When the (In_Ga–Cd_Ga) defect complex in wurtzite gallium nitride (charge +1, spin 1, about C1 symmetry, nucleus: Cd with 4 N at 2.11 to 2.20 Å, part of the defect, 2.19 Å from the atom with the most spin) is calculated with r2SCAN on HSE06 geometries (remark: the isotropic part lacks core polarization), the A_iso(¹¹¹Cd) is 227 MHz and the ¹¹¹Cd dipolar hyperfine constant A_dip (A∥ = A_iso + 2A_dip) is 12.2 MHz.